{"formula": "hydroxylated (0001) surface of α-Al₂O₃ with a bridging OH density of 15.3 nm⁻²", "case": "C atom (in a molecule with no bond to the surface; bonded to 4 C; C-C 1.53 to 1.54 Å) of intact adsorbed 2,2,6,6-tetramethyl-3,5-heptanedione (enol), adsorption density 0.73 nm⁻²", "xc": "r2SCAN+rVV10", "height above the adsorbate-free surface's top heavy atom [Å]": 3.8}
{"formula": "hydroxylated monoclinic HfO2(-111), with 2.3 terminal OH and 2.3 bridging OH per nm²", "case": "Cl atom (in Cl4W; bonded to W, and to Hf of the surface; Cl-W 2.64 Å, Cl-surface Hf 2.59 Å) of the adsorbed product of the step O-H* + WCl5 → O-WCl4* + HCl, coverage 0.76 per nm²", "xc": "r2SCAN+rVV10", "remark": "the product may have lower forms", "height above the adsorbate-free surface's top heavy atom [Å]": 1.1}